| formula | symmetry | theory | result | expt. |
|---|---|---|---|---|
| Fe2Co2B | #129 | DFT (r2SCAN) | density ρ 8.06 g/cm3; decomposition energy (negative if stable) 229 meV/atom; cohesive energy of the solid 5.01 eV per atom; DOS(E_F) 0.44 per eV per atom | - |
| KBa2Nb2MoO9 | #63 | DFT (r2SCAN) | density ρ 6.10 g/cm3; decomposition energy (negative if stable) -9 meV/atom; cohesive energy of the solid 6.15 eV per atom | - |
| ZnPdScF7 | #20 | DFT (r2SCAN) | density ρ 4.45 g/cm3; decomposition energy (negative if stable) 33 meV/atom; cohesive energy of the solid 4.45 eV per atom | - |
| Ru3Se5F2 | #4 | r2SCAN+rVV10 | density ρ 7.20 g/cm3; decomposition energy (negative if stable) 46 meV/atom; cohesive energy of the solid 4.39 eV per atom | - |
| ordered Hf0.5Ti0.5B2 | #191 | DFT (r2SCAN) | density ρ 8.11 g/cm3; decomposition energy (negative if stable) 12 meV/atom; cohesive energy of the solid 7.05 eV per atom; DOS(E_F) 0.11 per eV per atom | - |
| Ni3TiTe5 | #6 | r2SCAN+rVV10 | density ρ 7.11 g/cm3; decomposition energy (negative if stable) 28 meV/atom; cohesive energy of the solid 3.97 eV per atom; DOS(E_F) 0.42 per eV per atom | - |
| B4 magnesium selenide | - | r2SCAN+rVV10 | density ρ 3.29 g/cm3; cohesive energy of the solid 3.71 eV per atom | MgSe (phase not stated): density 4.21 g/cm³, cohesive energy 662 kJ/mol (heats of formation) |
| YNbO3 | #60 | DFT (r2SCAN) | density ρ 5.98 g/cm3; decomposition energy (negative if stable) -29 meV/atom; cohesive energy of the solid 7.13 eV per atom | - |